Simulation summary

Calculations on Ru<sub>Nb</sub> (7-fold site) in Nb<sub>5</sub>Se<sub>4</sub> (space group I4/m) (1 in 15) with DFT-PBEsol yield a substitution energy of 1.54 eV.

Calculations on v<sub>Sb</sub><sup>0</sup> (site 2 of 6) in Ga<sub>7</sub>AlAs<sub>2</sub>Sb<sub>6</sub> (space group Pm) (32-atom cell) with DFT-r2SCAN yield a mean outward shift of the defect site's first shell of neighbours of -0.312 Å and a largest shift of a host atom of 0.990 Å.

Calculations on a (10-10) slab of CsNiI<sub>3</sub> (space group P6<sub>3</sub>/mmc) (6.8 Å film) with PBEsol+DMFT (remark: not the ground state) yield a largest lasting moment of a d shell in the paramagnet of 1.890 μB and a largest instantaneous moment of a d shell of 1.922 μB.

With DFT-PBEsol, we obtain for a (001) slab of RhCo<sub>2</sub> (space group P4/nmm) (10.4 Å film) a magnetic moment of 1.37 μB/atom.

With DFT-PBEsol, we obtain for Sn<sub>Ga</sub> (4-fold site) in Ca<sub>2</sub>AgGa<sub>3</sub>Ge<sub>4</sub> (space group C222) (1 in 9) a substitution energy of 0.34 eV.

Calculations on Al<sub>Si</sub> in β-zirconium monosilicide (1 in 12) with DFT-PBEsol yield a substitution energy of 0.87 eV.

With DFT-HSE06, we obtain for a (110) slab of Mg<sub>3</sub>Zn<sub>2</sub>In (space group P4/mmm) (9.2 Å film) a work function of 3.78 eV.

Calculations on the (100) surface of Co2Zn2Ga (space group P4/mbm) (11.8 Å film) with DFT-r2SCAN (remark: doubtful) yield a work function of 4.19 eV.

Calculations on a 2D sheet of manganese ditelluride (space group P-3m1) (1 layer) with DFT-HSE06 yield a calculated band gap of 0.00 eV.

With rVV10, we obtain for Se<sub>I</sub> (1-fold site) in tellurium(IV) iodide (space group P-1) (1 in 24) (remark: doubtful: the moment doesn't fit the electron count, so bands are partly filled on this k-mesh) a net spin moment of the cell of 0.778 μB and a largest spin moment on one atom of 0.155 μB.

Calculations on Mg<sub>4</sub>Au<sub>2</sub>In (space group R-3m) with DFT-HSE06 yield a density of states within about 0.2 eV of the Fermi level of 0.307 states/eV per atom.

With TASK, we obtain for Mg<sub>Al</sub> (11-fold site) in Cu<sub>2</sub>Al<sub>3</sub> (space group P-3m1) (1 in 18) a density of states within about 0.4 eV of the Fermi level of 0.213 states/eV per atom.

With DFT-PBEsol, we obtain for a (10-10) slab of PdAg<sub>3</sub> (space group P6<sub>3</sub>/mmc) (9.8 Å film) a work function of 4.69 eV.

With DFT-HSE06, we obtain for a (110) slab of CaCoTeO<sub>5</sub> (space group C2/c) (10.1 Å film) an ionization potential of 6.13 eV.

Calculations on MgLuNO (space group P4/mmm) with DFT-HSE06 yield an elastic constant C44 of 139.8 GPa, a Poisson's ratio (Hill average) of 0.191, a longitudinal speed of sound in a polycrystal of 6.580 km/s, a transverse speed of sound in a polycrystal of 4.069 km/s and an elastic Debye temperature of 584.4 K.

Calculations on Ti<sub>Si</sub> in linzhiite (iron disilicide) (1 in 16) with rev-vdW-DF2 (remark: doubtful: it includes the strain energy of another functional's geometry) yield a substitution energy of -0.03 eV.